DFT results

* tantalum manganese germanide (TaMnGe) (space group P-62m), Nb substitutional on Ta (Nb_Ta), 1 in 9: DFT-HSE06 D(E) averaged from about 0.4 eV below to about 0.4 eV above EF 0.352 states/eV per atom, spin polarisation in the vicinity of the Fermi level 28.73 %, total spin moment per cell 28.47 μ_B, largest atomic spin magnetic moment 3.580 μ_B